First-principles data

rutile MgF2 in P42/mnm by PW91 → hole effective mass mh* harmonically averaged over directions 3.141 m_0
Cs5SeCl3 in P-62m by PW91 (remark: doubtful) → hole effective mass mh* harmonically averaged over directions 3.680 m_0
ZrPtS2Se2, ultrathin sheet, +1.6% biaxial strain in its plane by GFN1-xTB (tight binding) → hole effective mass mh* harmonically averaged over directions 1.367 m_0, elastic strain energy 3.010 meV atom⁻¹, average in-plane stress σ2D (+ tensile, − compressive) 0.781 N/m
ordered Ge0.25Si0.75O2 in C2/m, +1.5% biaxial strain in the (100) plane by GGA-PBE → hole effective mass mh* harmonically averaged over directions 1.311 m_0, avg. in-plane stress (+ = tension) 7.635 GPa
MgLaLuO4 in I4mm, at 3 GPa by GGA-PBEsol (remark: doubtful) → hole effective mass mh* harmonically averaged over directions 2.235 m_0
YSc2Ga2N5 in Imm2, +1.6% uniaxial strain along [001] by DFT-LDA → hole effective mass mh* harmonically averaged over directions 0.433 m_0, elastic strain energy 2.458 meV atom⁻¹, uniaxial normal stress (compression negative) 4.190 GPa
TiZr2SiO8 in Cmm2 by TASK → hole effective mass mh* harmonically averaged over directions 2.234 m_0
Ba2TiSnO6 in Amm2 by GLLB-SC (remark: doubtful) → hole effective mass mh* harmonically averaged over directions 1.423 m_0